{"formula": "Pt(111) with 3.7 Br/nm² on the terrace", "case": "etch step *PtBr + *Br → PtBr2(g) (the Pt is an adatom, and takes Br from the terrace), 1.07 nm² surface cell", "xc": "transition-state theory on r2SCAN+rVV10", "remark": "not checked against measurements; its electronic state is in doubt; other bonds change too; the products lie above the transition state; the saddle may be that of another motion", "log10(k/s⁻¹) for barrier crossing at 25 °C": 10.6, "log10(k/s⁻¹) for barrier crossing at 250 °C": 11.4, "log10(k/s⁻¹) for barrier crossing at 600 °C": 11.8}
{"formula": "cubic Y2O3", "sg": "Ia-3", "case": "Hf on Y's site, in its lowest form at each charge", "xc": "DD-r2SCAN", "remark": "its two charges lie on unlike sites or axes; not checked against measurements", "(0/−1) defect level above the top of the valence band [eV]": 6.37, "pressure coefficient of the energy separation from the VBM up to the (0/-1) level [meV/GPa]": 26, "shift per unit pressure of the (0/-1) trap depth measured from the conduction band edge, E_C − E_T [meV/GPa]": 3}
{"formula": "a-SiO2 (4.1 OH/nm²)", "case": "hexanethiol adsorbed, 1.45 nm² supercell", "xc": "transition-state theory on ωB97M-V//r2SCAN+rVV10", "remark": "not checked against measurements; one patch of a glass that a learned potential made; the slab has a lower form", "Arrhenius E_des for intact molecular desorption at 250 °C [eV]": 0.93, "150 °C rate constant for desorption as the intact molecule, as log10(k/s⁻¹)": 6.8, "250 °C rate constant for desorption as the intact molecule, as log10(k/s⁻¹)": 8.9, "350 °C rate constant for desorption as the intact molecule, as log10(k/s⁻¹)": 10.4, "450 °C rate constant for desorption as the intact molecule, as log10(k/s⁻¹)": 11.4}
{"formula": "neutral Cr atom interacting with a neutral Hf atom in vacuum", "case": "lowest-energy state found, zero impact parameter, as a function of c.m. collision energy", "xc": "scalar-relativistic Hartree-Fock", "remark": "not checked against measurements; lacks spin-orbit coupling, which matters here", "r_min at 10 eV [Å]": 1.618, "r_min at 30 eV [Å]": 1.329, "r_min at 100 eV [Å]": 1.054}
{"formula": "bare W(110) surface", "case": "C atom (bonded to 2 H and 2 C) of intact adsorbed EtCOOH, adsorbate coverage of 0.88 per nm²", "xc": "RPBE ΔSCF on r2SCAN+rVV10 geometries", "remark": "not checked against measurements", "core-level C 1s binding-energy shift (relative to C bonded to 2 H and 2 C in gaseous EtCOOH, after adding the adsorbate-free surface's work function) [eV]": -1.63}
{"formula": "hydroxylated monoclinic ZrO2(-111), with 4.5 bridging OH per nm²", "case": "reaction O-H* + Zr(NMe2)4 → O-Zr(NMe2)3* + HNMe2 (Zr(NMe2)4 = tetrakis(dimethylamido)zirconium) at a full inhibitor layer of bis(dimethylamino)dimethylsilane (bound by SiMe2(NMe2)2 + H* → SiC4H12N* + C2H7N; 2.3 per nm²), less one molecule per cell,, 1.33 nm² cell", "xc": "r2SCAN+rVV10", "Bader atomic charge of the H atom taking part in the reaction, at the transition state [e]": 0.57, "Bader atomic charge of the Zr atom taking part in the reaction, at the transition state [e]": 2.44, "Bader atomic charge of the N atom taking part in the reaction, at the transition state [e]": -1.21}
{"formula": "indium zinc oxide (amorphous, 1 In per 1 Zn)", "case": "O atom (bonded to 1 In and 3 Zn; 3.35 Å from the defect) at an O vacancy (charge 0; the missing O was bonded to 2 In and 3 Zn; nearest metals Zn at 1.7 Å, In at 2.0 Å, Zn at 2.2 Å, Zn at 2.6 Å and In at 2.6 Å)", "xc": "HSE06 on r2SCAN geometries", "remark": "such values missed their lab check; a learned potential made the glass", "nuclear quadrupole coupling constant C_Q of ¹⁷O [MHz]": -2.66}
{"formula": "elementary step cyclo[CH(SiCl)CHCHCHCH]* ⟶ cyclo[CH(Si)CHCHCHCH]* + Cl* on the Ru/Si-terminated (110) facet of RuSi in the CsCl structure", "xc": "RPBE//rev-vdW-DF2", "forward activation barrier from the adsorbed reactant [eV]": 1.12}
{"formula": "indium zinc oxide (amorphous, 1 In per 2 Zn)", "case": "O atom (bonded to 1 In and 3 Zn; 3.94 Å from the defect) at an O vacancy (charge +2; the missing O was bonded to 3 In and 2 Zn; nearest metals Zn at 2.2 Å, In at 2.4 Å, In at 2.4 Å, Zn at 2.4 Å and In at 2.6 Å)", "xc": "r²SCAN", "remark": "not checked against measurements; a learned potential made the glass; without the cell's charged background, about 0.2 eV higher per unit of positive charge; with the core hole its sign may differ", "initial-state ΔBE(O 1s) vs. the O mean in the defect-free film [eV]": 0.37, "change in the atom's initial-state O 1s binding energy on introducing the defect [eV]": 0.18}
{"formula": "O vacancy near the amorphous HfO2/amorphous InGaZn4O7 interface", "case": "at a depth of 0.1 Å in amorphous InGaZn4O7 from interface 2, with 2 Hf and 1 Zn nearest neighbors", "xc": "HSE", "remark": "one site in one model", "total spin magnetic moment (q = +2) [μB]": 0.00, "shortest interatomic distance across the vacant site, Hf-Zn, for charge state q = +2 [Å]": 3.46}
{"formula": "Al1 Ir1", "sg": "Pm-3m, cubic", "case": "freestanding [110]-oriented nanowire, 1.21 nm in diameter,, 36 atoms/cell, cell formula Al18Ir18", "xc": "PBEsol + non-self-consistent spin-orbit coupling on rescaled r2SCAN geometries", "remark": "functionals differ widely on its moments", "DOS at E_F [states/(eV atom)]": 0.761}
{"formula": "an interstitial O2 molecule in amorphous In-Ga-Zn oxide (In:Ga:Zn = 5:1:3)", "case": "at a site beside a void where it rests at charge 0 as a triplet O2 molecule, with O bonded to Zn at 2.40 Å, In at 2.62 Å, and O bonded to no metal", "xc": "HISS", "remark": "a learned potential made the glass; not checked against measurements, and a related check on crystals missed; one site in one model", "(0/−2) defect level below the bottom of the conduction band [eV]": 0.99, "(0/−1) defect level below the bottom of the conduction band [eV]": 1.03, "(−1/−2) defect level below the bottom of the conduction band [eV]": 0.95}